Simulation summary

When Ru(acac)2(CO)2 adsorbed on Ru(10-15) precovered with 10.6 B per nm² (1.69 nm² cell, acac: acetylacetonate) is calculated with r2SCAN+rVV10//rev-vdW-DF2 (remark: the same calculation in rev-vdW-DF2 missed its lab check on clean surfaces; the surface itself rearranges; an adsorbed state may be short-lived; the search may have missed a lower arrangement of the layer; the clean surface was searched harder than the layer; it binds differently on the clean surface), the change in adsorption energy from the clean surface (positive if weaker) is 0.94 eV. When the reaction O-Zr(NMe2)3* + N2H4 → O-Zr(NMe2)2(NHNH2)* + HNMe2 (co-reactant's ligand exchange; following O-H* + Zr(NMe2)4 → O-Zr(NMe2)3* + HNMe2; the grafted Zr is bonded to one O and one OH of the surface) on (101) face of α-cristobalite (SiO2) bearing 4.9 single silanols (≡Si–OH) per square nanometre (1.63 nm² supercell) is calculated with transition-state theory on HSE06-D3(BJ)//r2SCAN+rVV10 with a ωB97M-V cluster correction (remark: r2SCAN+rVV10 missed its lab check on barriers; a barrierless path may exist; the starting surface has a lower form), the log10 of the rate constant of crossing the barrier in s⁻¹ (from the adsorbed state, 100 °C) is 2.8, the log10 of the rate constant of crossing the barrier in s⁻¹ (from the adsorbed state, 200 °C) is 5.0, the log10 of the rate constant of crossing the barrier in s⁻¹ (from the adsorbed state, 300 °C) is 6.4 and the log10 of the rate constant of crossing the barrier in s⁻¹ (from the adsorbed state, 400 °C) is 7.4. We ran vdW-DF2 on the WF6 adsorption complex on clean Au(111) (molecular adsorption, coverage 0.86 nm⁻²) (remark: the same calculation in r2SCAN+rVV10 missed its lab check; the real surface's reconstruction is left out) and found that its adsorption energy (negative if bound) is -0.33 eV. We ran RPBE//r2SCAN+rVV10 on the etch reaction CaO(s) + 2 HCl(g) + 2 CO(g) → CaCl2(CO)2(g) + H2O(g) of bulk crystalline CaO in Fm-3m (remark: only r2SCAN+rVV10 has a lab check's verdict) and found that its overall reaction energy per atom removed is -0.49 eV. We ran PBEsol ΔSCF on r2SCAN+rVV10 geometries on a surface O atom (bonded to 3 La, and to Si of the adsorbate; 0.6 Å above the adsorbate-free surface's top heavy atom) beside reacted SiCl4 (split into Cl3Si (on La and O) and Cl (on La)) on hexagonal La2O3 with a bare (0001) surface (surface coverage 0.83 nm⁻²) (remark: its lab check passed, but had no case like this; other products may be lower; a little less sure, as it converged slowly) and found that its core-level O 1s binding energy (from the vacuum level of the adsorbate-free surface, calibrated to one measured line) is 536.07 eV. We ran r²SCAN on a Zn atom (bonded to 4 O; 2.84 Å from the defect) at interstitial H (charge -1; as a hydroxyl; nearest metals Ga at 2.4 Å, Ga at 2.8 Å, Zn at 2.8 Å, In at 2.9 Å and In at 3.1 Å) in amorphous indium gallium zinc oxide with an atomic ratio of In:Ga:Zn = 2:3:1 (remark: such values missed their lab check; a learned potential made the glass; it may ionize in a larger cell; metals trap two of the electrons, and in HSE06 such forms are almost never as stable as charge +1; includes a lasting rearrangement of the glass) and found that its quadrupole coupling C_Q of ⁶⁷Zn is 17.7 MHz and its field-gradient asymmetry η is 0.45. When a gold adatom on rhodium (100) is calculated with PBEsol (remark: the same calculation in r2SCAN+rVV10 missed its lab check on barriers), the hopping diffusion barrier in the easiest direction is 0.646 eV. We ran PW6B95-D3(BJ)//ωB97X-D3(BJ) on the gas-phase formation of RuHCl3 and SiHCl3 from RuCl4 and SiH2Cl2 via ligand exchange (remark: not checked against measurements; a ground state's spin is unsure) and found that its activation enthalpy at 298 K (from separated reactants, singlet path) is 56.0 kJ/mol. When an O atom (bonded to 1 Ga and 3 Zn; 2.86 Å from the defect) at interstitial H (charge -1; as a hydroxyl; nearest metals Ga at 2.3 Å, Zn at 2.4 Å, In at 3.0 Å, Ga at 3.1 Å and In at 3.1 Å) in amorphous indium gallium zinc oxide with an atomic ratio of In:Ga:Zn = 1:1:2 is calculated with r²SCAN (remark: not checked against measurements; a learned potential made the glass; it may ionize in a larger cell; metals trap two of the electrons, and in HSE06 such forms are almost never as stable as charge +1; without the cell's charged background, about 0.2 eV higher per unit of positive charge; with the core hole its sign may differ), the initial-state O 1s binding-energy shift (relative to its element's mean in the defect-free film) is 0.57 eV and the initial-state O 1s binding-energy shift (relative to the same atom without the defect) is -0.03 eV. When the ZrN(100) surface carrying 19.1 adsorbed chlorine atoms per nm², with no adsorbates beforehand (0.84 nm² surface cell) is calculated with r2SCAN+rVV10 (remark: a rebuilt layer, which a real surface needn't reach; its electronic state is in doubt; the slab may be too thin), the mean Bader charge before the modification (lifted surface Zr bonded to 3 Cl of the added atoms) is 1.95 e, the mean Bader charge after the modification (lifted surface Zr bonded to 3 Cl of the added atoms) is 2.31 e, the mean length of the intact back bonds to N before the modification (lifted surface Zr bonded to 3 Cl of the added atoms) is 2.282 Å and the mean length of the intact back bonds to N after the modification (lifted surface Zr bonded to 3 Cl of the added atoms) is 2.107 Å. We ran HSE06 ΔSCF on r2SCAN+rVV10 geometries on a C atom (bonded to 3 H and N; one of 4 alike) of intact adsorbed SiMe2(NMe2)2 on bare anatase TiO2(101) (coverage 0.86 per nm²) (remark: not checked against measurements) and found that its core-level C 1s binding-energy shift (relative to C bonded to 3 H and N in gaseous SiMe2(NMe2)2) is -0.16 eV. We ran PBEsol on Zn-doped Σ9 (114)[1-10] symmetric tilt grain boundary in bcc W (A = 0.85 nm² per solute) (remark: only its sign in r2SCAN was checked against measurements) and found that its Rice-Wang change in the work of separation per solute atom (negative if embrittling) (solute at its most stable site on either fracture surface) is -1.57 eV.